Q: What does r²SCAN give for the scandium ruthenium silicide ScRuSi (space group P$\bar{6}$2m)?
A: The abs(C$_{Q}$) for Ru is 91.4 MHz and the max. NQR freq. (Ru) is 26.8 MHz.

Q: What does r²SCAN give for the Mn-Co-Ru compound MnCo$_{2}$Ru (space group P4/mmm)?
A: The abs(C$_{Q}$) for Co is 12.3 MHz, the max. NQR freq. (Co) is 2.48 MHz, the electric field gradient V$_{zz}$ at Ru is -3.60 ×10²¹ V/m², the electric field gradient asymmetry η at the ruthenium nucleus is 0.00, the abs(C$_{Q}$) for Ru is 40.0 MHz and the max. NQR freq. (Ru) is 12.0 MHz.

Q: What does r2SCAN+U+rVV10 give for the sodium nickel bromide Na$_{2}$NiBr$_{4}$ (space group Cmmm)?
A: The abs(C$_{Q}$) for Ni is 3.95 MHz and the max. NQR freq. (Ni) is 1.97 MHz.

Task: estimate the r2SCAN+rVV10 result for the barium gold scandium selenide BaAuScSe$_{3}$ (space group P2$_{1}$/m).
Answer: abs(C$_{Q}$) for Sc 8.17 MHz and max. NQR freq. (Sc) 1.65 MHz